When CrGeO<sub>4</sub> [Cmmm] is calculated with SevenNet-l3i5 (machine-learned potential), the softest optical mode frequency at q = 0 (negative if unstable) is 143.2 cm⁻¹.